Computed values

| crystal | symmetry | method | cohesive energy correction ΔE_coh from AFQMC [eV per atom] |
|---|---|---|---|
| KInO2 | R-3m | AFQMC on cohesion (against r2SCAN+rVV10) | -0.10 |
| K2BeS2 | Ibam | AFQMC on cohesion (against r2SCAN+rVV10) | -0.11 |
| Cs2TeSe4 | C2/m | AFQMC on cohesion (against r2SCAN+rVV10) | -0.10 |
| MgAl2GeN4 | I-42m | AFQMC on cohesion (against r2SCAN) | 0.03 |